DFT results

an H atom in an interstitial position near the boundary between orthorhombic Hf0.5Zr0.5O2(100) and amorphous Al2O3 (depth 6.5 Å in o-Hf0.5Zr0.5O2 (from interface 1), 1 O neighbours at q = +1, 1 Hf + 1 Zr neighbours at q = -1) was studied in HSE06 (remark: one site in one model; shallow levels aren't counted; its depth differs with its charge), where its lowest-energy charge state with the Fermi level at the valence-band maximum of orthorhombic Hf0.5Zr0.5O2 equals 1 e and its most stable charge state for EF at the conduction band minimum of orthorhombic Hf0.5Zr0.5O2 equals -1 e.
Within TASK, interstitial O near the interface of orthorhombic Hf0.5Zr0.5O2(100) on amorphous SiO2 (3.0 Å into the orthorhombic Hf0.5Zr0.5O2 from interface 2, bonded to 1 Hf + 2 Zr at charge +1, bonded to 1 Hf + 2 Zr at charge -2) (remark: one site in one model; shallow levels aren't counted; includes a wider rearrangement of the stack; the defect moves or rebonds away from this site; its depth differs with its charge) is found to have a lowest-energy charge state with the Fermi level at the valence-band maximum of orthorhombic Hf0.5Zr0.5O2 of 1 e and a most stable charge state for EF at the conduction band minimum of orthorhombic Hf0.5Zr0.5O2 of -2 e.